{"formula": "bixbyite indium(III) oxide", "sg": "Ia-3", "case": "cadmium atom occupying an indium lattice site (Cd_In), charge 0, spin 1/2, on the In site with 6 O at a mean 2.19 Å, about C2 symmetry, nucleus: In with 6 O at 2.13 to 2.24 Å, 2.24 Å from the atom with the most spin, mean of 2 alike", "xc": "HSE06 hybrid DFT", "atomic spin population (Voronoi partitioning) [electrons]": -0.004, "s contribution to the site's PAW-sphere spin magnetisation [electrons]": -0.003, "local p-channel spin population (PAW-sphere projection) [electrons]": -0.003}
{"formula": "breaking of the Hf-O bond in a cluster model of HfO2, Hf(OH)F2-OHf(OH)3, on reaction with H3PO4 in the aqueous phase", "case": "3 additional explicit waters, etchant concentration 1 mol L⁻¹, via initial coordination of the entering ligand to the metal, not the lowest route located", "xc": "ωB97M-V/SMD//B3LYP-D4", "remark": "this method missed its lab check; the metal has fewer neighbors than in many solids, so may react far more easily than its film; the metal may hold too few waters; ωB97M-V's barriers on metals are below measured ones; forms with a further bridge, which can be much lower, were left out", "ΔG‡(25 °C, largest rise from reactants or any earlier minimum) [kJ mol⁻¹]": 64.1}
{"formula": "the gas-phase dissociative ionization e⁻ + TeCl(OtBu) → Te(OtBu)⁺ + Cl + 2 e⁻", "xc": "ωB97M-V//ωB97X-D3(BJ)", "remark": "not checked against measurements", "minimum energy thermochemically required for the reaction at 0 K [eV]": 10.69}
{"formula": "amorphous In-Ga-Zn-O (In:Ga:Zn = 1:3:2)", "case": "In atom (with a share of the trapped electrons; neighbours O at 2.15, 2.20, 2.31 and 2.61 Å; nearest metal In at 2.87 Å; 5.34 Å from the defect) at interstitial H (charge -1; as a hydroxyl; nearest metals Ga at 2.4 Å, Zn at 2.5 Å, In at 2.6 Å, Zn at 2.8 Å and Zn at 2.8 Å)", "xc": "r2SCAN meta-GGA", "remark": "such values missed their lab check, which had only other elements; a learned potential made the glass; metals trap two of the electrons, and in HSE06 such forms are almost never as stable as charge +1", "¹¹⁵In NQCC (C_Q) [MHz]": -406, "EFG asymmetry parameter η": 0.46}
{"formula": "gaseous Zr(OMe)2", "case": "name: dimethoxozirconium", "xc": "G0W0@ωB97X-D3(BJ)//ωB97X-D3(BJ)", "remark": "not checked against measurements; a ground state's spin is unsure; spin-contaminated", "electron binding energy of occupied level 1, numbered downward from the highest with degenerate levels taken together [eV]": 6.0, "electron binding energy of occupied level 2, numbered downward from the highest with degenerate levels taken together [eV]": 10.8, "electron binding energy of occupied level 3, numbered downward from the highest with degenerate levels taken together [eV]": 11.2, "electron binding energy of occupied level 4, numbered downward from the highest with degenerate levels taken together [eV]": 14.8, "electron binding energy of occupied level 5, numbered downward from the highest with degenerate levels taken together [eV]": 15.6, "electron binding energy of occupied level 6, numbered downward from the highest with degenerate levels taken together [eV]": 15.6}
{"formula": "(NH2 + H)/AlN(10-10) at a coverage of one NH2 on each surface Al and one H on each surface N", "case": "reaction N-H* + AlH3(NMe3) → N-AlH2(NMe3)* + H2 (first ligand exchange), in-plane supercell area of 0.93 nm²", "xc": "transition-state theory on r2SCAN+rVV10", "remark": "this method missed its lab check on barriers; a higher saddle may lie on the way; a lower path may exist", "base-10 logarithm of the forward reaction rate constant (s⁻¹) from the adsorbed complex at 100 °C": 0.2, "base-10 logarithm of the forward reaction rate constant (s⁻¹) from the adsorbed complex at 200 °C": 2.8, "base-10 logarithm of the forward reaction rate constant (s⁻¹) from the adsorbed complex at 300 °C": 4.5, "base-10 logarithm of the forward reaction rate constant (s⁻¹) from the adsorbed complex at 400 °C": 5.7}
{"formula": "Al2Sc", "sg": "Fd-3m", "case": "free-standing 2.4 nm thick (111) film, 21 atomic layers, both faces Al-terminated and cut 1.64 Å above the next Sc layer", "xc": "PBEsol on rescaled r2SCAN geometries", "remark": "not checked against measurements", "energy per atom relative to the bulk crystal at 0 K (excess atoms referenced to Al metal) [eV/atom]": 0.100, "surface energy per nominal area at 0 K (excess atoms referenced to Al metal) [J/m^2]": 1.07}
{"formula": "amorphous In-Ga-Zn-O (In:Ga:Zn = 2:1:1)", "case": "In atom (neighbours O at 2.03, 2.13, 2.14, 2.17 and 2.23 Å; nearest metal Ga at 3.10 Å; 4.31 Å from the defect) at an O vacancy with one H 3.2 Å away (charge 0; as H on metal; the missing O was bonded to 2 Ga and 1 Zn; the metals nearest to the vacant site are Ga at 1.8 Å, In at 1.9 Å, Zn at 1.9 Å, Ga at 3.2 Å and Ga at 3.3 Å)", "xc": "LAK on r2SCAN geometries", "remark": "not checked against measurements; a learned potential made the glass; the isotropic part lacks core polarization; this form is never the stable one in HSE06", "isotropic ¹¹⁵In HFCC [MHz]": 54.8, "smallest-magnitude principal value of the ¹¹⁵In hyperfine tensor [MHz]": 53.3, "¹¹⁵In hyperfine interaction along the principal axis of second-strongest coupling [MHz]": 53.6, "principal hyperfine parameter Aii of ¹¹⁵In (largest in magnitude) [MHz]": 57.6}
{"formula": "the gas-phase dissociation Cr(CO)4(NH3) → Cr(CO)3(NH3) + CO", "xc": "r2SCAN-D4//ωB97X-D3(BJ)", "remark": "not checked against measurements", "bond dissociation energy at 0 K [eV]": 1.76}
{"formula": "unmodified silver (111)", "case": "ordered monolayer of the carboxylic acid C3H6O2 (R-COOH → RCOO* + ½ H2, R = ethyl), grafting density 5.56 molecules/nm², 2 per simulation cell", "xc": "optB88-vdW on rev-vdW-DF2 geometries", "remark": "not checked against measurements", "energy change per molecule on reaction of the gas with the uncoated surface (negative if energy is released) [eV]": -0.60}
{"formula": "Q³ α-cristobalite SiO2(101) surface (4.9 SiOH nm⁻²)", "case": "band of the antisymmetric N-C stretch of CH3 bonded to N (3 modes per cell) at the reacting site after the step La-O-H* + Hf(NMe2)4 → La-O-Hf(NMe2)3* + HNMe2 (earlier: LaCp3 binds at O-H and loses Cp as CpH, then H2O replaces the grafted group's Cp with OH, releasing CpH (twice)), in-plane cell area of 1.6 nm²", "xc": "DFT (PBEsol)", "remark": "not checked against measurements; another conformer than in r2SCAN+rVV10; other bonds also changed, which the equation doesn't show; the product may have lower forms", "infrared intensity per cell for polarization perpendicular to the surface [km/mol]": 50}
{"formula": "wurtzite gallium nitride", "sg": "P6_3mc", "case": "iron–sulfur defect pair (Fe_Ga–S_N), charge 0, spin 2, about Cs symmetry, nucleus: N with 4 Ga at 1.96 to 1.97 Å, 2.8 Å from the atom with the most spin", "xc": "r2SCAN on HSE06 geometries", "remark": "in a test radical the isotropic part was over 25% off the all-electron value", "isotropic ¹⁴N hfcc [MHz]": 3.83, "¹⁴N anisotropic hyperfine constant b (A∥ = a + 2b) [MHz]": 0.45}